DFT results

rhombohedral scandium indium nitride ScInN2 (R-3m), neutral missing In atom, 28-atom supercell | PBE (remark: doubtful) | M_tot per cell: 0.288 Bohr magnetons | largest local magnetic moment (spin contribution): 0.033 Bohr magnetons
tetragonal Si2CGe (I-42d), (110)-oriented surface, 3.5 Å thin film | PBEsol | electron affinity (EA): 4.30 eV
titanium selenide TiSe2, sheet | PBEsol | electron affinity (EA): 5.69 eV
MgGaAlSe4 (I-4), neutral Ga-on-Al antisite, 35-atom cell, from the pure elements | AM05 (remark: doubtful: it includes the strain energy of another functional's geometry) | formation enthalpy: 0.55 eV
monoclinic Ga6AlIn5As3Sb9 (Cm) | PBEsol | volume per atom: 29.5 Å³/atom
nitratine (NaNO3) (R-3c), neutral native N interstitial, 30-atom supercell | r2SCAN+D3(BJ)-ATM | M_tot per cell: 1 Bohr magnetons | largest local magnetic moment (spin contribution): 0.212 Bohr magnetons
trigonal WSiC2 (P3m1) | PBE | average DOS within approximately ±0.2 eV of the Fermi level: 0.269 states/eV per atom | mean Fermi speed: 4.619 10⁵ m/s
monoclinic iron nickel chloride FeNiCl4 (C2/m), sheet, 1L | LDA | magnetization M: 1.00 μB/atom
hafnium telluride HfTe3, sheet | PBEsol | WF: 5.00 eV
trigonal gallium scandium nitride GaSc2N3 (P-3m1), Sn dopant on a Ga site, on 1 of 4 sublattice sites | LDA (remark: doubtful: it includes the strain energy of another functional's geometry) | ΔE_sub: 1.28 eV
RuNiGe2 (P21), (001) surface, 14.2 Å film | PBE | WF: 4.45 eV
zincblende SiSn, (110)-oriented surface, H-passivated thin film, t = 6.4 Å | PBEsol | ionization potential (IP): 4.68 eV
monoclinic Ti-Nb-Mo compound TiNb2Mo5 (Cm), Ta dopant on a Mo site (next to 8 Mo, 5 Nb and 1 Ti), ε_biaxial = -2.4%, strain plane (001) in the ordered-cell basis, Ta doping level 20% | PBEsol | average DOS within approximately ±0.4 eV of the Fermi level: 0.801 states/eV per atom
monoclinic WMoS2Se2 (Pm) | GFN1-xTB (tight binding) | modulus of rigidity (Hill average): 32.05 GPa | Young's modulus E in the Hill approximation: 80.28 GPa
trigonal Cd3Zn3S5Se (P3m1), neutral missing Zn atom (next to 3 S and 1 Se), 36-atom supercell | PBEsol | average outward relaxation of the first-neighbor shell around the defect: 0.007 Å | maximum atomic displacement in the host lattice: 0.229 Å
monoclinic hafnium zirconium selenide HfZrSe4 (P21/m), sheet, 2-layer stack | PBE+D3(BJ) | energy of cleavage: 0.48 J m-2
ZrTiSi2 (P21/m) | PBE (remark: doubtful: it includes the strain energy of another functional's geometry) | ΔHf: -0.83 eV/atom
tetragonal Ti2ZrCN2 (I4/mmm), (110)-oriented surface, 6.6 Å thin film | r²SCAN | WF: 2.89 eV
Si2CO2, sheet | PBEsol | a-axis length: 2.939 Å | separation of the outermost nuclei along the surface normal: 3.849 Å
GeSi5C5Sn (R3), P substituting for Si (site 2 of 3), 1 in 10 | mBJ (remark: doubtful) | M_tot per cell: 0.011 Bohr magnetons | largest local magnetic moment (spin contribution): 0.002 Bohr magnetons
TiSiO4 (Cmmm), (100) surface, 15.7 Å film | r²SCAN | electron affinity (EA): 6.50 eV
tetragonal lead germanide PbGe3 (P-4m2), neutral missing Pb atom, 32-atom supercell | PBE | average DOS within approximately ±0.4 eV of the Fermi level: 0.313 states/eV per atom
monoclinic In2AlGaAs3Sb (Pm), Hg dopant on an Al site, on 1 of 4 sublattice sites | PBEsol | ΔE_sub: 1.05 eV
tetragonal HfZrGe2O8 (I-4), Cl dopant on an O site (site 2 of 2), on 1 of 16 sublattice sites | PBE | calculated largest gap near EF: 3.098 eV | calculated HOMO-LUMO gap: 0.000 eV